{"formula": "Na2O2", "sg": "P-62m, hexagonal", "measured": "formation enthalpy = -119.2 kcal/mol (298 K)", "xc": "HSE06+D3", "E_f [eV per atom]": -1.20}
{"formula": "Ba3NiSb2O9", "sg": "P63mc", "xc": "r2SCANh", "computed energy band gap [eV]": 2.29}